First-principles data

At the TASK level, an oxygen vacancy (V_O) in the vicinity of the β-Ga2O3(-201)/amorphous SiO2 interface (3.0 Å into the β-Ga2O3 from interface 2, at a site bonded to 4 Ga) (remark: one site in one model; a metastable level in HSE06; the same calculation in HSE06 missed its lab check) shows a defect transition energy (+1/0) measured upward from the top of the β-Ga2O3 valence band of 2.04 eV.

At the hybrid DFT (HSE06) level, V_O with NH added near the interface between amorphous Al2O3 and β-Ga2O3(-201) (1.1 Å into the amorphous Al2O3 from interface 1) (remark: one site in one model; the glass itself may hold the carrier; the passivant doesn't stay bonded at the defect; includes a wider rearrangement of the stack; this method missed its lab check) shows a defect transition energy (+6/+3) measured upward from the top of the β-Ga2O3 valence band of 0.69 eV.